DFT (r2SCAN) run on Ti4IrNi3 (space group R-3m, no. 166), -1.6% isotropic strain within the (0001) plane finished: DOS within ~0.2 eV of E_F = 1.099 states/eV per atom, strain energy = 5.245 meV/atom, mean in-plane normal stress in the tension-positive convention = -3.970 GPa
MS-PBEl run on Ta3P4 (space group Immm) finished: DOS within ~0.2 eV of E_F = 0.407 states/eV per atom
MS-PBEl run on Mn4Co2GaSi (space group P-4m2), +1.2% biaxial strain in the (001) plane (remark: doubtful) finished: DOS within ~0.2 eV of E_F = 0.336 states/eV per atom, spin polarization P close to the Fermi level = 99.98 %, maximum spin magnetic moment on a single atom = 2.933 μB
DFT (r2SCAN) run on Hf2TaV3C4 (space group P-3m1, no. 164), constrained to the Ti2TaV3C4 lattice finished: DOS within ~0.2 eV of E_F = 0.406 states/eV per atom, spin polarization P close to the Fermi level = 20.36 %, maximum spin magnetic moment on a single atom = 0.868 μB
DFT (r2SCAN) run on GaBSbAs (space group Pmm2) finished: DOS within ~0.2 eV of E_F = 0.028 states/eV per atom
DFT (r2SCAN) run on Zr6IrSe2 (space group P-62m, no. 189) (remark: doubtful: the k-mesh, or the interpolation on it, may be too coarse) finished: DOS within ~0.2 eV of E_F = 0.503 states/eV per atom
DFT (r2SCAN) run on Rh4Ru (space group R-3m, no. 166), constrained to the Rh4Ni lattice finished: DOS within ~0.2 eV of E_F = 1.094 states/eV per atom
r2SCAN+rVV10 run on Sn2VS3Te3 (space group P3m1, no. 156) finished: DOS within ~0.2 eV of E_F = 0.473 states/eV per atom, spin polarization P close to the Fermi level = 43.25 %, maximum spin magnetic moment on a single atom = 1.743 μB
rMS-RPBEl run on MnSi (space group Pm-3m) finished: DOS within ~0.2 eV of E_F = 0.963 states/eV per atom, avg. Fermi velocity v_F = 3.990 10⁵ m/s
hybrid DFT (HSE06) run on ScTe2 (space group Immm) finished: DOS within ~0.2 eV of E_F = 0.229 states/eV per atom
DFT (PBEsol) run on Zr4GaSiC2 (space group P-6m2, no. 187), +2.4% biaxial strain in (10-10), no Poisson relaxation finished: DOS within ~0.2 eV of E_F = 0.354 states/eV per atom, strain energy = 19.14 meV/atom, mean in-plane normal stress in the tension-positive convention = 7.547 GPa
DFT (PBEsol) run on NbFeAs (space group P-62m, no. 189) (remark: not the ground state) finished: DOS within ~0.2 eV of E_F = 0.824 states/eV per atom, spin polarization P close to the Fermi level = 16.42 %, maximum spin magnetic moment on a single atom = 0.453 μB, magnetocrystalline anisotropy per atom (positive favours an easy axis over an easy plane) = -0.013 meV/atom, MAE per unit volume (positive for easy-axis anisotropy) = -0.156 MJ/m³, orbital magnetic moment of the most magnetic element = 0.019 μB
DFT (r2SCAN) run on FeNi2Te4 (space group C2/m, no. 12) finished: DOS within ~0.2 eV of E_F = 0.645 states/eV per atom, spin polarization P close to the Fermi level = -18.40 %, maximum spin magnetic moment on a single atom = 1.907 μB
MS0 run on cubic SrNbO3, at 5 GPa finished: DOS within ~0.2 eV of E_F = 0.230 states/eV per atom
PBEsol+SOC run on Mn2SnAl (space group P4/mmm, no. 123) finished: DOS within ~0.2 eV of E_F = 0.919 states/eV per atom, maximum spin magnetic moment on a single atom = 2.228 μB, maximum absolute site-resolved orbital moment m_orb = 0.040 μB
PBEsol+D3 run on Ba2CaNAs (space group P4/mmm, no. 123), constrained to the Sr2CaNAs lattice finished: DOS within ~0.2 eV of E_F = 0.251 states/eV per atom
rev-vdW-DF2 run on Mo2TiS6 (space group P-31m, no. 162), constrained to the Hf2TiS6 lattice finished: DOS within ~0.2 eV of E_F = 0.845 states/eV per atom, spin polarization P close to the Fermi level = -3.10 %, maximum spin magnetic moment on a single atom = 0.098 μB
OFR2 run on Ca2IrO4 (space group I4/mmm) finished: DOS within ~0.2 eV of E_F = 0.508 states/eV per atom
DFT (r2SCAN) run on ordered Ba0.5Sr0.5FeO3 (space group P4/mmm, no. 123), under +4.5% shear between [001] and [100] finished: DOS within ~0.2 eV of E_F = 0.155 states/eV per atom, maximum spin magnetic moment on a single atom = 3.374 μB, strain energy = 8.767 meV/atom, shear stress σ_s = 5.316 GPa
WC run on Fe2NiZnP (space group P4/mmm, no. 123) (remark: not the ground state) finished: DOS within ~0.2 eV of E_F = 0.795 states/eV per atom, spin polarization P close to the Fermi level = -51.47 %, maximum spin magnetic moment on a single atom = 2.099 μB
DFT-LDA run on Hf2InGe (space group P4/mmm) finished: DOS within ~0.2 eV of E_F = 0.396 states/eV per atom, avg. Fermi velocity v_F = 5.552 10⁵ m/s
DFT (PBEsol) run on CoPt3 (space group P4/mmm) finished: DOS within ~0.2 eV of E_F = 1.145 states/eV per atom, avg. Fermi velocity v_F = 3.786 10⁵ m/s, spin polarization P close to the Fermi level = -16.96 %, Voigt–Reuss–Hill shear modulus = 102.7 GPa, Hill-averaged Young's modulus = 273.3 GPa, second-order elastic constant C11 = 469.3 GPa
hybrid DFT (HSE06) run on NiCu5 (space group R32, no. 155) finished: DOS within ~0.2 eV of E_F = 0.284 states/eV per atom
DFT (PBEsol) run on CrIr2 (space group Cmcm, no. 63) finished: DOS within ~0.2 eV of E_F = 0.695 states/eV per atom